DFT results

* Ni4Sn5Ge3 (P-43m): AM05 enthalpy of mixing ΔH<sub>mix</sub> from the Fm-3m end members NiSn<sub>2</sub> and NiGe<sub>2</sub> 35.24 meV atom⁻¹